First-principles data

[r2SCAN+rVV10] FeSi-type RuSi [P213], Ni substituting for Si, 1 in 16: energy of substitution = 2.3 eV
[PET-OMat-S (machine-learned potential)] ordered Mg0.2Zn0.8Rh [No. 123], Ga incorporated on the Zn sublattice (GaZn) (site 2 of 2), 1/16 substitution: energy of substitution = -1.0 eV
[LDA] KAgSe [P4/nmm], Cd substituting for Ag, 1 in 8 (remark: doubtful: it includes the strain energy of another functional's geometry): energy of substitution = 0.3 eV
[SevenNet-0 (machine-learned potential)] La2Cu2O5 [Pbam], Cu-site B, 1-in-8 replacement: energy of substitution = -3.7 eV